PBE predicts that CuBa₂Se₃ (space group P6̄) has a net magnetic moment μ of 0.1 Bohr magnetons per atom.
In the lab, Ba0.5Sr0.5TiO3 (alloy, Pm-3m) shows an optical gap of 3.96 eV (film). GLLB-SC predicts that ordered Ba₀.₅Sr₀.₅TiO₃ (space group P4/mmm) has a theoretical Eg of 3.7 eV.
PBE predicts that luzonite-type In3GaAs4 (space group P-43m) has a bulk elastic modulus of 51 GPa.
PBEsol gives ordered AlP₀.₅As₀.₅ (space group P4̄m2) a Debye temperature (elastic) of 442.8 K.
GFN1-xTB (tight binding) gives fluorite-type cobalt disilicide (uniaxially strained by +1% along [111]) (remark: without LO-TO splitting) a top zone-centre optical mode of 335 cm-1.
PET-OMat-S (machine-learned potential) gives HfCo₂Si₂ (space group I4/mmm) (-1.2% equibiaxial strain in (001)) a strain-induced change in total energy of 4.019 meV/atom and an average in-plane normal stress (+ tensile, − compressive) of -4.050 GPa.
PET-OMat-S (machine-learned potential) gives ordered AlP₀.₄As₀.₆ (space group R3m) (+0.5% equibiaxial strain in (0001)) a strain-induced change in total energy of 0.529 meV/atom and an average in-plane normal stress (+ tensile, − compressive) of 0.775 GPa.
PBE predicts that CuAsF4 (space group Cmmm) (remark: doubtful) has a mean density of states in a window of roughly ±0.2 eV centred on EF of 0.438 states/eV per atom.
PBE+D3(BJ) gives AsPN₂Cl₄ (space group Cm) (uniaxially strained by +4.5% along [010]) a volume of 25 Å³/atom.
PBEsol predicts that ordered Mg₀.₂₅Cd₀.₅Zn₀.₂₅O (space group Cm) (-2.25% strain along the [100] axis, no transverse cell relaxation) has a strain-induced change in total energy of 3.975 meV/atom and a uniaxial normal stress (compression negative) of -3.870 GPa.
PBE gives AlCoAg₂ (space group Fm3̄m) a crystal density of 8.235 g/cc, an average nearest-neighbour interatomic distance of 2.703 Å, an a-axis lattice constant of 6.243 Å and an average distance from the Al site to its 8 nearest neighbors of 2.703 Å.
PET-MAD-S 1.6+D3(BJ) (machine-learned potential) gives ordered CdSe₀.₅Te₀.₅ (space group R3m) (+2% equibiaxial strain in (0001)) a lowest zone-centre optic mode frequency (negative when imaginary) of 29.19 cm-1.